Calculated properties

* Bi2IrCoO6 (bismuth iridium cobalt oxide) [P4mm]: PBE formation energy -0.80 eV per atom
* GeBi4Te7 [P-3m1], +3% biaxial strain in the (0001) plane, other dimensions held: rev-vdW-DF2 mean distance to the nearest neighbour 3.123 Å, shortest distance from Bi to its first shell of neighbours 3.116 Å, longest distance from Bi to its first shell of neighbours 3.322 Å
* NiCoB2 [P21/m]: PBEsol volume 7.7 Å³ per atom
* TaSiCSn [P3m1], at 10 GPa: PBEsol lattice constant a 3.064 Å, lattice constant c 22.75 Å, density 9.152 g/cm³, mean distance to the nearest neighbour 2.141 Å, shortest distance from Si to its first shell of neighbours 1.757 Å, longest distance from Si to its first shell of neighbours 1.883 Å
* intermetallic ScCd3Ag4 [Im-3m]: PBE density 8.578 g/cm³, mean distance to the nearest neighbour 2.946 Å, lattice constant a 6.804 Å, mean distance from the Cd site to its 8 nearest neighbours 2.946 Å
* TaSbO5 [I4mm]: WC (remark: doubtful) hole mass (harmonic mean over directions) 1.515 m_e
* CdSnO2 (cadmium tin oxide) [P4mm]: PBE+D3 volume 17.4 Å³ per atom
* intermetallic RhPt [R-3m], +1.6% biaxial strain in the (0001) plane: PBEsol lattice constant a 2.772 Å, lattice constant c 13.11 Å, density 17.02 g/cm³, mean distance to the nearest neighbour 2.708 Å, shortest distance from Rh to its first shell of neighbours 2.708 Å, longest distance from Rh to its first shell of neighbours 2.772 Å